First-principles data

According to B3LYP-D4/C-PCM with 12 explicit outer waters, [Ge(C9H6NO)(OH)5]²⁻(aq) (octahedral, singlet, ligand bound by 1 phenolic O; ligand, in any protonation state: 8-hydroxyquinolinate) has a mean bond length from Ge to the ligand's phenolic O of 1.991 Å, a mean bond length from Ge to hydroxide of 1.905 Å, a number of hydrogen bonds donated to the outer waters of 2 and a number of hydrogen bonds accepted from the outer waters of 10.

At the DFT (r2SCAN) level, the (Hf_In + F_i) complex in IGZO (space group P2/m) (ordered-cation cell, In site, coordination number 6 (O), d_avg = 2.19 Å, M = 0 μB (q = +2), M = 1 μB (q = +1)) (remark: the same atoms are lower as another defect; a lower electronic state was found; one charge would lose its carrier to a band; one vibration describes it poorly; such values missed their lab check) shows a Huang Rhys factor (charge +2, from the geometry of charge +1) of 10, an effective phonon energy (charge +2, along the +2/+1 configuration coordinate) of 27 meV and an effective phonon energy (charge +1, along the +2/+1 configuration coordinate) of 28 meV.

According to r2SCAN ΔSCF on r2SCAN+rVV10 geometries, a surface Ni atom (bonded to 4 Si, and to C of the adsorbate; 0.3 Å above the adsorbate-free surface's top heavy atom; one of 2 alike) beside intact adsorbed dicobalt hexacarbonyl tert-butylacetylene on pristine NiSi(010) in the Pnma setting with b as the smallest lattice parameter (adsorbate coverage of 0.44 per nm²) (remark: its lab check passed, but had no case like this; the thin slab distorts; the surface is metastable, as it has a lower form; partly dissociated, with a bond stretched by over 18%; a bond of the surface opens) has a core-level Ni 2p3/2 binding-energy shift (relative to the substrate's own line) of -0.47 eV, an initial-state part of the Ni 2p3/2 shift (relative to the substrate's own line) of -0.38 eV and a final-state (screening) part of the Ni 2p3/2 shift (relative to the substrate's own line) of -0.09 eV.

According to DD-PBE0 on HSE06 geometries, Ti on Hf's site next to a vacancy of O in HfO2 (space group Pca21) (charge -1, spin 1/2, on the O site with 4 Hf at a mean 2.18 Å, about C1 symmetry, nucleus: Ti with 6 O at 1.99 to 2.56 Å, part of the defect and with the most spin) (remark: transition-metal guests' couplings missed their lab check; the electron may be partly the host's own; the orbital term is left out, and may be large) has an axial ⁴⁷Ti hyperfine coupling b (A∥ = a + 2b) of 15.5 MHz.

At the r2SCAN+rVV10 level, the reaction O-H* + ZnEt2 → O-ZnEt* + C2H6 (first ligand exchange) on Ge(100)-(2×1), with one OH and one H on each dimer, and every OH on the same side of the row (1.28 nm² cell) (remark: not checked against measurements) shows an adsorption energy before reaction (negative if bound) of -0.83 eV, a reaction energy (from the separated reactants to the separated products) of -1.47 eV, a reaction energy (from the separated reactants to the adsorbed products, before desorption) of -1.66 eV and a desorption energy of the gaseous product of 0.20 eV.

According to hybrid DFT (HSE06), Au_Ge in cristobalite-like germanium diselenide (space group I-42d) (remark: spin-orbit coupling matters here, and is left out; less sure for a partly filled d or f shell; a charge may not be stable; the host's gap may be too narrow) has a transition level above valence band (-2/-3) of 2.31 eV and a transition level below conduction band (-2/-3) of 0.13 eV.

According to B3LYP-D4/C-PCM with no outer waters, aqueous [TaO(C6H5O7)(OH)2]²⁻ (distorted octahedral, singlet, ligand bound by 1 alcohol O and 2 carboxyl O, protonated at carboxyl O; ligand, in any protonation state: citrate) has a bond length from Ta to the ligand's alcohol O of 2.053 Å, a shortest bond length from Ta to the ligand's carboxyl O of 2.161 Å, a longest bond length from Ta to the ligand's carboxyl O of 2.286 Å, a bond length from Ta to oxo of 1.784 Å and a bond length from Ta to hydroxide of 1.976 Å.

At the CCSD(T)//ωB97X-D3(BJ) level, the oxidative addition reaction RhH(CO)3 + N2H4 → RhH(NH2)2(CO)3 in the gas phase (remark: the same calculation in ωB97M-V missed its lab check on activation energies; spin-contaminated; its basis overbinds saddles with such heavy atoms, so the barrier is probably too low) shows an activation enthalpy at 298 K (from separated reactants, singlet path) of 187.3 kJ/mol.

According to r2SCAN on HSE06 geometries, Co_Ti in rutile (titanium dioxide) (charge 0, spin 1/2, about C1 symmetry, nucleus: O with 3 Ti at 1.92 to 2.01 Å, 4.05 Å from the atom with the most spin) (remark: a lower, rearranged state exists) has a net spin on the atom (in its Voronoi cell) of 0.004 electrons.

According to DFT-PBEsol, interfacial Li in the Cu(111)/N-TiN(111) coincidence interface (N-terminated TiN) (one solute per 0.66 nm² of interface, lattice-matched at 4:3 surface cells with a 30° twist, mismatch strain of -2.4% and -2.4% taken up by TiN) (remark: not checked against measurements; an idealized interface, with no sites tried inside the TiN) has a segregation energy from a substitutional site in bulk Cu (negative if bound) (most stable site) of -1.02 eV.

At the CCSD(T)//ωB97X-D3(BJ) level, the gas-phase oxidative addition RhCp(CO) + GeH4 → RhH(GeH3)Cp(CO) (remark: the same calculation in ωB97M-V missed its lab check on transition metals' reaction enthalpies) shows a reaction enthalpy at 298 K of -217.0 kJ/mol.

According to DFT (r2SCAN), interstitial O near the interface of ZrO2/SiO2 on Si(001) (0.2 Å into the amorphous SiO2 from interface 3, the second interface of SiO2 with ZrO2, bonded to 1 O + 2 Zr at charge 0, bonded to 2 Zr at charge -2) (remark: one site in one model; the defect moves or rebonds away from this site; not converged with the cell's size; its depth differs with its charge; the same calculation in HSE06 missed its lab check) has an effective correlation energy U (charge -1) of -0.72 eV.